GGA-PBEsol gives In5 P3 S3 (space group Pmm2, no. 25) (remark: doubtful) a static permittivity of 13.0.
HISS+SOC predicts that AuGeAs2 (space group C2/m) (at 20 GPa) (remark: doubtful) has a mean Fermi velocity of 10.72 10⁵ m/s.
GGA-PBEsol predicts that Mo5 Nb3 (space group Fmmm, no. 69) has a density of states within about 0.2 eV of the Fermi level of 0.489 states/eV per atom, a shear modulus (Hill average) of 99.02 GPa, a Young's modulus (Hill average) of 261.9 GPa, a Poisson's ratio (Hill average) of 0.323, a longitudinal speed of sound in a polycrystal of 6.201 km/s and a transverse speed of sound in a polycrystal of 3.174 km/s.
HSE12s gives C2 Ge1 In1 Sc4 (space group P-6m2, no. 187) a calculated band gap of 0.00 eV.
EV93 gives At1 Ba2 O6 Rb1 (space group R-3, no. 148) a mean electron mass of 0.89 electron masses.
GGA-PBEsol gives Co1 Ga1 Ni1 Zr1 (space group Imm2, no. 44) a lattice constant a of 4.247 Å, a lattice constant b of 4.247 Å, a lattice constant c of 6.005 Å, a density of 8.542 g/cm³, a mean distance to the nearest neighbour of 2.600 Å and a mean distance from Zr to its 8 nearest neighbours of 2.601 Å.
BEEF-vdW gives C6 Hf4 Mo1 Nb1 (space group C2/m, no. 12) a density of states within about 0.4 eV of the Fermi level of 0.270 states/eV per atom.
PBEsol+DMFT gives Fe6 Ge1 Zn1 (space group P4/mmm, no. 123) a largest lasting moment of a d shell in the paramagnet of 1.864 μB and a largest instantaneous moment of a d shell of 2.356 μB.
PET-OMat-S (machine-learned potential) predicts that Ga7NP3Sb3 (space group R3m) has a shear modulus (Hill average) of 17.13 GPa, a Young's modulus (Hill average) of 46.67 GPa, an elastic constant C11 of 72.79 GPa, an elastic constant C12 of 57.83 GPa, an elastic constant C13 of 32.35 GPa and an elastic constant C33 of 120.2 GPa.
TPSS predicts that Ca2VO4 (space group I4/mmm) (on the lattice of Sr2VO4) has a net moment of 0.14 μB per atom.
HLE17 gives Pt1 S1 Si1 (space group Pca2₁, no. 29) a hole mass (harmonic mean over directions) of 0.525 m_e.
HSE06 gives Cu2 In1 Mg3 (space group P4/mmm, no. 123) (-0.75% (001) biaxial strain) (remark: doubtful: this method may have relaxed the cell to another structure than the given one) an energy relative to the unstrained cell of 0.551 meV/atom and a mean in-plane stress, positive in tension of -0.673 GPa.
GGA-PBEsol gives Sn4Pb (space group I4/m) an energy of formation of 0.00 eV per atom.
rev-vdW-DF2 gives As1 I1 Ra2 (space group R-3m, no. 166) a bulk modulus of 25 GPa.
GGA-PBEsol gives O1 Ra4 S3 (space group C2/m, no. 12) a mean electronic relative permittivity of 5.208 and a long-wavelength refractive index (mean over directions) of 2.282.
LDA predicts that Ba1 Mg1 Te2 (space group R-3m, no. 166) has an energy of formation of -1.34 eV per atom.
PET-OMAD-S (machine-learned potential) predicts that HfPbO4 (space group P-421m) has a mean lattice thermal conductivity at 300 K of 13.35 W/(m K), a lattice thermal conductivity across the c axis at 300 K of 12.95 W/(m K), a lattice thermal conductivity along the c axis at 300 K of 14.16 W/(m K) and a mean lattice thermal conductivity at 300 K with a single isotope of each element of 13.39 W/(m K).
optPBE-vdW predicts that Ni1 Pt2 Ti1 (space group P4/mmm, no. 123) (lattice fixed to that of ZrPt₂Ni) (remark: without LO-TO splitting) has a top optical phonon of 157 cm⁻¹.
HSE06 predicts that As1 P7 Ta4 (space group P1, no. 1) has a calculated band gap of 0.00 eV.
GGA-PBEsol gives ZnSiPSb (space group Cc) (remark: doubtful) a static permittivity of 15.7.
vdW-DF-cx predicts that Ba1 Sr3 Te4 (space group Pm-3m, no. 221) has an energy of formation of -1.78 eV per atom.
HSE06 predicts that Au3 In2 Sn1 (space group R32, no. 155) has an energy of formation of -0.07 eV per atom.
GGA-PBEsol predicts that Cs1 Na1 O3 Sn2 (space group C2, no. 5) has a hole mass (harmonic mean over directions) of 0.660 m_e, a shear modulus (Hill average) of 6.69 GPa, a Young's modulus (Hill average) of 17.66 GPa, a Poisson's ratio (Hill average) of 0.319 and a longitudinal speed of sound in a polycrystal of 2.396 km/s.
HSE06 predicts that Cl6 Li1 Rb2 Y1 (space group Fm-3m, no. 225) has a calculated smallest direct gap of 6.441 eV.